| Crystal | Case | Functional | Binding energy of the Cu 2p3/2 photoemission line (zero at the Fermi level, calibrated using one measured line) [eV] | Cu 2p3/2 BE shift from the substrate signal [eV] |
|---|---|---|---|---|
| adsorbate-free Cu(111) | surface Cu atom (bonded to 9 Cu, and to O of the adsorbate; level with the adsorbate-free surface's top heavy atom; one of 3 alike) beside intact adsorbed OH, coverage 1.14 × 10¹⁴ cm⁻² | RPBE ΔSCF on r²SCAN+rVV10 geometries | 932.39 | -0.42 |